Computed values

Task: estimate the DD-r2SCANH result for scheelite calcium wolframate ([001], [110] shear strain component = +2.25%).
Answer: calculated minimum direct energy gap 7.024 eV